DFT results

CuInP2Se6 (monolayer, CuInP2S6-type), at -1% biaxial strain, uniform polarization reversal at fixed lattice, starting with the dipole pointing up, s is the path length over all atoms / r2SCAN+rVV10 (remark: not checked against measurements) / z of the mobile cation relative to the layer's middle at s = 0.28 Å 1.03 angstrom / z of the mobile cation relative to the layer's middle at s = 0.55 Å 0.77 angstrom / z of the mobile cation relative to the layer's middle at s = 0.83 Å 0.51 angstrom / z of the mobile cation relative to the layer's middle at s = 1.1 Å 0.27 angstrom / z of the mobile cation relative to the layer's middle at s = 1.39 Å 0.00 angstrom